{"formula": "sinoite (Si2N2O)", "case": "substitutional boron impurity at the silicon site, charge +1, C1 symmetry, local vibrational mode: the 3rd highest of 3, in a phonon gap", "xc": "r²SCAN", "share of the mode's kinetic energy (on an N 1.58 Å from the defect's B)": 0.40, "share of the mode's kinetic energy (on an N 1.64 Å from the defect's B)": 0.19, "share of the mode's kinetic energy (on the defect's B)": 0.11, "share of the mode's kinetic energy (on an N 1.59 Å from the defect's B)": 0.10}
{"formula": "amorphous In-Ga-Zn oxide (In:Ga:Zn = 1:2:1)", "case": "Ga atom (neighbours O at 1.90, 1.92, 1.99 and 2.01 Å; H at 1.63 Å; nearest metal Ga at 2.84 Å; 1.63 Å from the defect) at interstitial H (charge -1; as H on metal; nearest metals Ga at 1.6 Å, Ga at 1.8 Å, Ga at 2.8 Å, In at 3.0 Å and Ga at 3.2 Å)", "xc": "r²SCAN ΔSCF", "remark": "not checked against measurements; a learned potential made the glass; usually not the lowest form at this charge; without the cell's charged background, about 0.2 eV higher per unit of positive charge", "core-level Ga 2p binding-energy shift (relative to its element's mean in the defect-free film) [eV]": -0.64}
{"formula": "O vacancy near the interface in HfO2/SiO2/Si(110)", "case": "a-SiO2 on the top Si(110) face, 0.2 Å into the SiO2 from interface 1, site coordination 2 Si", "xc": "TASK", "remark": "one site in one model; not converged with the cell's size; the same calculation in HSE06 missed its lab check", "effective correlation energy U (charge +1) [eV]": -2.70, "effective correlation energy U (charge -1) [eV]": -2.03}
{"formula": "bare Ta(110)", "case": "ordered monolayer of the phosphonic acid C11H25O3P (R-PO(OH)2 → RPO3H* + ½ H2, R = undecyl), 4.35 molecules per nm², 1 per cell", "xc": "rev-vdW-DF2", "remark": "this kind of calculation missed its lab check; such changes were mostly too negative", "change in work function on coating [eV]": -2.49}
{"formula": "a-InGaZnO (In:Ga:Zn = 5:1:6)", "case": "nearest metal to an H on metal at an O vacancy holding two H (charge 0)", "xc": "HSE06 ΔSCF on r²SCAN geometries", "remark": "not checked against measurements; a learned potential made the glass; some sites include a lasting rearrangement of the glass", "core-level Zn 2p binding-energy shift (relative to its element's mean in the defect-free film, mean over 6 sites where that is Zn) [eV]": 0.09, "core-level Zn 2p binding-energy shift (relative to its element's mean in the defect-free film, lowest of 6 sites where that is Zn) [eV]": -0.16, "core-level Zn 2p binding-energy shift (relative to its element's mean in the defect-free film, highest of 6 sites where that is Zn) [eV]": 0.39, "scatter (1σ) of the core-level Zn 2p binding-energy shift (over 6 sites where that is Zn) [eV]": 0.21, "core-level Zn 2p binding-energy shift (relative to its element's mean in the defect-free film, mean over the 3 sites where it's bonded to 3 O and 1 H) [eV]": 0.27, "core-level Zn 2p binding-energy shift (relative to its element's mean in the defect-free film, mean over the 3 sites where it's bonded to 4 O and 1 H) [eV]": -0.09}
{"formula": "otherwise bare NiSi(010) slab (Pnma, with b the smallest lattice parameter) carrying 3.5 S adatoms per nm²", "case": "reaction 1/2 S2(g) → S(surface), surface area of 1.13 nm² per cell", "xc": "r²SCAN+rVV10", "remark": "not checked against measurements; a rebuilt layer, which a real surface needn't reach; the starting surface has a lower form", "mean reaction energy (from zero up to this coverage) [eV]": -2.85, "mean reaction energy (from 0.9 per nm² up to this coverage) [eV]": -2.86}
{"formula": "C on Ga's site with added H near the interface of Al2O3 on GaN(0001)", "case": "Al2O3/GaN interface 1, gallium-polar (0001) orientation of the GaN, 3.3 Å into the GaN", "xc": "HISS", "remark": "one site in one model; the passivant doesn't stay bonded at the defect; not checked against measurements", "binding energy (positive if bound) relative to a free H atom (charge +2 before and after) [eV]": 4.63, "binding energy (positive if bound) relative to a free H atom (charge +1 before and after) [eV]": 2.88, "binding energy (positive if bound) relative to a free H atom (Fermi level at mid-gap of GaN) [eV]": 3.53}
{"formula": "amorphous indium-gallium oxide (1:2 In:Ga)", "case": "Ga atom (bonded to 4 O; 2.98 Å from the defect) at interstitial H (charge -1; as H on metal; nearest metals In at 1.7 Å, In at 2.3 Å, Ga at 3.0 Å, In at 3.1 Å and Ga at 3.1 Å)", "xc": "HSE06 on r²SCAN geometries", "remark": "such values missed their lab check; a learned potential made the glass; usually not the lowest form at this charge", "quadrupole coupling C_Q of ⁷¹Ga [MHz]": -24.0}